DFT results

At the SCAN level, YHfB4 in P6/mmm (2 + 2 superlattice) shows a mean density of states in a window of roughly ±0.4 eV centred on EF of 0.210 states/eV per atom.
According to r²SCAN+rVV10, LiCuGa2Se2S2 in C2 has a calculated energy gap of 1.76 eV.
According to r²SCAN, RuNi₂Cu in P-6m2 (-0.75% axial strain in the [1-100] direction) has an electron-phonon interaction constant lambda of 0.297 and a mean free path le of conduction electrons at 300 K of 7.501 nm.
At the PBEsol level, V₄InC₂As in P-6m2 shows a wavenumber of the lowest-lying optical phonon at the Brillouin zone centre (negative if imaginary) of 79.51 cm-1, an e-ph resistivity at 300 K (I ∥ ab) of 25.86 μΩ cm, an e-ph resistivity at 300 K (I ∥ c) of 67.55 μΩ cm, an electron-phonon interaction constant lambda of 0.350 and a mean free path le of conduction electrons at 300 K of 4.820 nm.
According to r²SCAN, CdHg2ZnTe4 in P-4m2 has a formation energy of -0.37 eV/atom.
At the HSE06 level, Tl₂SnPbS₃ in Cm shows a calculated energy gap of 0.81 eV.
At the GAM level, Cs₂Pb₂O₃ in R-3m shows a reciprocal of the direction-averaged inverse hole effective mass of 0.362 m_0, a Hill-averaged shear modulus GH of 12.46 GPa, a Hill Young's modulus EH of 30.57 GPa, an elastic constant C11 of 52.86 GPa and an elastic constant C12 of 14.86 GPa.
At the PET-OMat-S (machine-learned potential) level, Y₂Pd₂CdHgGe₄ in C222 shows a highest zone-center phonon frequency of the computed cell of 262.3 cm-1.
At the vdW-DF-cx level, MgGeSb₂O₈ in C2/m shows a cell volume per atom of 12.5 Å³ per atom.
According to vdW-DF-cx, Cu2NiSiO4 in P2/m has an average electron effective mass of 1.68 m_0.
According to PET-OMAD-S (machine-learned potential), PbCdSn₂Se₄ in P2/m ((001) biaxial strain, ε = -0.8%) has a cell volume per atom of 25.7 Å³ per atom.
At the HSEsol level, RuGe₂Al₆ in P-62m shows a calculated energy gap of 0.00 eV.
According to r²SCAN+D3(BJ)-ATM, Mg₂Pd₃Sb in P-3m1 has a cell volume per atom of 16.4 Å³ per atom.
At the PBEsol level, Na₃MnH₆ in R-3 ((11-20) biaxial strain, ε = -1.2%) (remark: without LO-TO splitting) shows a highest-frequency Γ mode without LO–TO splitting of 1814 cm-1.
At the r²SCAN level, CrMo₃Ru₂ in R-3m ((11-20) biaxial strain, ε = -2.4%) shows a wavenumber of the lowest-lying optical phonon at the Brillouin zone centre (negative if imaginary) of 72.31 cm-1.
At the ωB97X level, In₂BP₃ in Imm2 (remark: doubtful: the run may have ended in a false, metastable or unconverged electronic or spin state) shows a calculated minimum direct energy gap of 5.962 eV.